Calculated properties

According to PBEsol, Al$_3$Cu$_2$Ru (P-3m1, trigonal) has a B$_0$ of 161 GPa.
According to r2SCAN, Co$_3$Fe$_3$Ni$_2$ (Immm, orthorhombic) has a B$_0$ of 202 GPa.
At the PBEsol level, HfNb$_2$O$_9$Pb$_3$ (P-3m1, trigonal) shows a B$_0$ of 186 GPa.
At the PBEsol level, Ge$_2$NbSi$_4$W$_2$ (Fmm2, orthorhombic) shows a B$_0$ of 203 GPa.
When TaC (Fm-3m) is measured, the bulk modulus is 283 GPa (rock salt, single crystal, from measured single-crystal elastic constants). According to PBEsol, rock-salt TaC (Fm-3m) has a B$_0$ of 347 GPa.
At the PBEsol level, InOSc$_3$ (Pm-3m, cubic) shows a B$_0$ of 108 GPa.
At the HSE06 level, Hf$_2$PtW (P4/mmm, tetragonal) shows a B$_0$ of 189 GPa.
At the rVV10 level, Te2AsPCl2 (Cm) shows a B$_0$ of 34 GPa.
At the MACE-MPA-0 (machine-learned potential) level, MnOs$_4$V$_5$ (P4/mmm, tetragonal) shows a B$_0$ of 262 GPa.
At the SevenNet-0 (machine-learned potential) level, MnPtTe (R3m, rhombohedral) shows a B$_0$ of 97 GPa.
According to PBEsol, ZrScZn4 (P63mc) (on the lattice of ScAgZn4) has a B$_0$ of 126 GPa.
According to PET-OMat-S (machine-learned potential), Fe$_4$Mn$_3$Ni (Pmmm, orthorhombic) has a B$_0$ of 162 GPa.
According to EAM (force field), Ag$_2$Ni$_5$Zr (I4/mmm, tetragonal) has a B$_0$ of 112 GPa.
According to PET-OMat-S (machine-learned potential), Ir$_2$NbO$_8$V (Pmmm, orthorhombic) has a B$_0$ of 227 GPa.
According to MACE-MPA-0 (machine-learned potential), Ca$_2$O$_6$RuSb (C2/m, monoclinic) has a B$_0$ of 145 GPa.
According to MACE-MPA-0 (machine-learned potential), Pt$_5$SbSc (P4/mmm, tetragonal) has a B$_0$ of 176 GPa.
At the MACE-MPA-0 (machine-learned potential) level, Co2Cu5Al (R-3m) shows a B$_0$ of 140 GPa.
Experiment gives NbO2 (phase not stated) a bulk modulus of 236 GPa (298 K, adiabatic). At the r2SCAN level, niobium dioxide (Fm-3m, cubic) shows a B$_0$ of 286 GPa.
According to SevenNet-0+D3(BJ) (machine-learned potential), F$_2$O$_6$P$_2$Sn (P-3, trigonal) has a B$_0$ of 20 GPa.
At the AM05 level, F$_6$GaY (Fm-3m, cubic) shows a B$_0$ of 89 GPa.
According to MACE-MPA-0 (machine-learned potential), Ni$_5$Ru$_3$ (Cmmm, orthorhombic) has a B$_0$ of 230 GPa.
At the r2SCAN level, B$_6$Hf$_2$Nb (P6/mmm, hexagonal) shows a B$_0$ of 273 GPa.
At the HSE06 level, FIRb (I4/mmm, tetragonal) shows a B$_0$ of 18 GPa.
At the r2SCAN level, GeMnSc (I4/mmm, tetragonal) shows a B$_0$ of 82 GPa.